Computed values

Crystal; Space group; System; Theory; Remark; Result
hexagonal lanthana; No. 164; Zr_La-Al_La pair, charge 0, spin 1/2, about Cs symmetry, nucleus: La with 7 O at 2.39 to 2.74 Å, 3.54 Å from the atom with the most spin, mean of 2 alike; HSE; "hardly checked against measurements for such a metal; this charge is never the stable one; the isotropic part lacks core polarization"; "principal ¹³⁹La hyperfine coupling of smallest magnitude -3.38 MHz; ¹³⁹La A-tensor principal component (intermediate in magnitude) -4.19 MHz; ¹³⁹La A-tensor principal component (largest in magnitude) 7.21 MHz"
bare Ta(110); -; "surface Ta atom (bonded to 10 Ta, and to 2 O of the adsorbate; 0.1 Å above the adsorbate-free surface's top heavy atom) beside intact adsorbed acetic acid, coverage 0.81 per nm²"; PBEsol ΔSCF on r2SCAN+rVV10 geometries; at best metastable, as a reacted form is lower; "Ta 4f7/2 binding energy (referenced to the Fermi level, calibrated to one measured line) 22.35 eV; Ta 4f7/2 binding energy shift relative to the substrate peak 0.79 eV"
TiC; Fm-3m; In on Ti's site; r²SCAN; -; "Bader charge on In 1.43 e; magnetic moment on the In atom 0 μB; shortest In-C interatomic distance 2.28 Å"
silicon dangling bond back-bonded to three silicon atoms near the interface of Al2O3 with Si(001); -; 0.9 Å into the Si from interface 1, the upper (001) face of Si against Al2O3, total charge 0, reaction: Si-H + NH3 → Si-NH2 + H2; HSE; "one path at one site in one model; an end point may not be fully relaxed; more than one step, with one saddle converged; the path dips below its start; not checked against measurements"; Ea,fwd 0.91 eV
reaction Ta(CH3O)5(g) + Si2H6(g) → Ta(CH3O)4(SiH3)(g) + SiH3OCH3(g); -; -; r2SCAN-D4//ωB97X-D3(BJ); not checked against measurements; enthalpic barrier at 298 K from infinitely separated reactants along the singlet reaction path 75.4 kJ/mol
O vacancy near the interface of amorphous HfO2 on monolayer WS2; -; 6.1 Å into the amorphous HfO2 from interface 1, at a site bonded to 3 Hf; HSE06+D3(BJ); "one site in one model; one charge is only metastable; includes a wider rearrangement of the stack; not converged with the cell's size; a lower structure may be missing; this method missed its lab check; includes rebonding"; configuration coordinate displacement ΔQ for the +2/0 transition 25.5 amu^½ Å
SrF2(111) slab; -; reaction Sr* + 2 F* + 2 Hdmae(g) → Sr vacancy + Sr(dmae)2(g) + 2 HF(g) (dmae = 2-dimethylaminoethoxide) at a top Sr atom (originally bonded to 7 F), 1.29 nm² cell; RPBE//r2SCAN+rVV10; r2SCAN+rVV10 missed its lab check on which materials etch; overall reaction energy, normalized per atom removed 6.19 eV
amorphous In-Zn mixed oxide with a molar In-to-Zn ratio of 1:3; -; "O atom (bonded to 3 Zn; 3.32 Å from the defect) at interstitial H (charge +1; as a hydroxyl; nearest metals Zn at 2.4 Å, Zn at 2.5 Å, Zn at 2.7 Å, In at 2.8 Å and Zn at 3.0 Å)"; HSE06 on r2SCAN geometries; "such values missed their lab check; a learned potential made the glass"; electric quadrupole coupling constant C_Q of the O-17 nucleus 4.26 MHz